formula	symmetry	functional	remark	result	observed
PdCrGeO6	P42nm	r2SCAN and PBEsol+U	-	electronic dielectric constant 14.5; ionic dielectric constant 10.8; refractive index (RI) 3.81; linear birefringence 0.419; normal-incidence reflectance below the band gap 0.341; electronic polarizability 17.2 Å³ per formula unit	-
Hf2ZrPt4Sb4	No. 121	HSE06	-	electronic dielectric constant 14.6; refractive index (RI) 3.82; linear birefringence 0.062; normal-incidence reflectance below the band gap 0.343; electronic polarizability 49.6 Å³ per formula unit	-
2H-gallium arsenide	-	HSE06	-	electronic dielectric constant 10.4; refractive index (RI) 3.23; linear birefringence 0.059; normal-incidence reflectance below the band gap 0.278; electronic polarizability 8.24 Å³ per formula unit	GaAs (F-43m): refractive index 3.42 (at 1250 nm, 298 K); GaAs (cubic, F-43m): electronic permittivity 10.9
AgNi2VS4	P-42m	HSE06	-	electronic dielectric constant 10.3; refractive index (RI) 3.21; linear birefringence 1.241; normal-incidence reflectance below the band gap 0.275; electronic polarizability 29.9 Å³ per formula unit	-
Ba3Ge4P6	No. 11	r2SCAN and r2SCAN+rVV10	has imaginary modes	electronic dielectric constant 9.48; refractive index (RI) 3.08; linear birefringence 0.172; normal-incidence reflectance below the band gap 0.260; electronic polarizability 57.7 Å³ per formula unit; maximum polar-mode LO frequency ωLO 383 cm^-1	-
manganese metasilicate	No. 15	HSE06	-	electronic dielectric constant 3.00; refractive index (RI) 1.73; linear birefringence 0.032; normal-incidence reflectance below the band gap 0.072; electronic polarizability 5.55 Å³ per formula unit	MnSiO3 (rhodonite, P-1): refractive index 1.73 (at 589 nm, single value for birefringent mineral), size of the birefringence 0.013 (single crystal, at 589 nm)
Y4MnS7	No. 8	r2SCAN and HSE06	-	electronic dielectric constant 6.26; ionic dielectric constant 23.4; refractive index (RI) 2.50; linear birefringence 0.077; normal-incidence reflectance below the band gap 0.184; electronic polarizability 40.2 Å³ per formula unit	-
wurtzite aluminum arsenide	No. 186	HSE06	-	electronic dielectric constant 8.15; refractive index (RI) 2.85; linear birefringence 0.057; normal-incidence reflectance below the band gap 0.231; electronic polarizability 7.70 Å³ per formula unit	AlAs (F-43m): electronic permittivity 8.5, refractive index 2.95 (at 850 nm)
CaFe2O(BO3)2	No. 155	HSE06	-	electronic dielectric constant 2.91; refractive index (RI) 1.71; linear birefringence 0.086; normal-incidence reflectance below the band gap 0.068; electronic polarizability 15.9 Å³ per formula unit	-
LuBiO4	No. 14	r2SCAN	-	electronic dielectric constant 5.64; ionic dielectric constant 20.2; refractive index (RI) 2.37; linear birefringence 0.112; normal-incidence reflectance below the band gap 0.166; electronic polarizability 11.4 Å³ per formula unit	-
Li2Sn(OH)6·2H2O	No. 14	r2SCAN and r2SCAN+rVV10	-	electronic dielectric constant 2.56; ionic dielectric constant 3.04; refractive index (RI) 1.60; linear birefringence 0.027; normal-incidence reflectance below the band gap 0.053; electronic polarizability 13.3 Å³ per formula unit	-
Cs2CaTa6Cl18	No. 148	HSE06	-	electronic dielectric constant 3.88; refractive index (RI) 1.97; linear birefringence 0.004; normal-incidence reflectance below the band gap 0.107; electronic polarizability 79.4 Å³ per formula unit	-
potassium tetrachlorozincate	No. 33	HSE06	-	electronic dielectric constant 2.49; refractive index (RI) 1.58; linear birefringence 0.026; normal-incidence reflectance below the band gap 0.050; electronic polarizability 15.2 Å³ per formula unit	-
CdBeSe2	Cm	r2SCAN	-	electronic dielectric constant 6.15; ionic dielectric constant 3.33; refractive index (RI) 2.48; linear birefringence 0.087; normal-incidence reflectance below the band gap 0.181; electronic polarizability 13.5 Å³ per formula unit	-
CsBa2Nb3O10	No. 123	r2SCAN	-	electronic dielectric constant 4.40; ionic dielectric constant 127; refractive index (RI) 2.10; linear birefringence 0.169; normal-incidence reflectance below the band gap 0.126; electronic polarizability 31.7 Å³ per formula unit	-
LaRuF6	Fm-3m	r2SCAN and HSE06	has imaginary modes	electronic dielectric constant 2.17; ionic dielectric constant 2.94; refractive index (RI) 1.47; linear birefringence 0.000; normal-incidence reflectance below the band gap 0.037; electronic polarizability 10.8 Å³ per formula unit	-
Ge(BF4)2	No. 5	HSE06	-	electronic dielectric constant 2.17; refractive index (RI) 1.47; linear birefringence 0.061; normal-incidence reflectance below the band gap 0.037; electronic polarizability 8.56 Å³ per formula unit	-
barite-type rubidium perchlorate	-	HSE06	-	electronic dielectric constant 2.14; refractive index (RI) 1.46; linear birefringence 0.003; normal-incidence reflectance below the band gap 0.035; electronic polarizability 6.58 Å³ per formula unit	refractive index 1.4701 (at 589 nm)
Pu(SO4)(TeO3)	P21/c	r2SCAN+rVV10 and HSE06	-	electronic dielectric constant 3.92; ionic dielectric constant 8.52; refractive index (RI) 1.98; linear birefringence 0.213; normal-incidence reflectance below the band gap 0.108; electronic polarizability 15.3 Å³ per formula unit	-
calcite-type aluminum orthoborate	No. 167	r2SCAN	-	electronic dielectric constant 3.04; ionic dielectric constant 5.13; refractive index (RI) 1.74; linear birefringence 0.073; normal-incidence reflectance below the band gap 0.073; electronic polarizability 3.82 Å³ per formula unit	-
LaAuOSe	No. 67	HSE06	-	electronic dielectric constant 7.18; refractive index (RI) 2.68; linear birefringence 0.312; normal-incidence reflectance below the band gap 0.208; electronic polarizability 13.3 Å³ per formula unit	-
GaPSe3S	No. 1	r2SCAN and r2SCAN+rVV10	-	electronic dielectric constant 6.35; ionic dielectric constant 2.70; refractive index (RI) 2.52; linear birefringence 0.097; normal-incidence reflectance below the band gap 0.186; electronic polarizability 22.8 Å³ per formula unit	-
GeSiON2	No. 8	r2SCAN	-	electronic dielectric constant 3.51; ionic dielectric constant 3.00; refractive index (RI) 1.87; linear birefringence 0.107; normal-incidence reflectance below the band gap 0.092; electronic polarizability 6.92 Å³ per formula unit	-
CuCoGaO4	No. 74	HSE06	-	electronic dielectric constant 6.94; refractive index (RI) 2.63; linear birefringence 0.236; normal-incidence reflectance below the band gap 0.202; electronic polarizability 11.4 Å³ per formula unit	-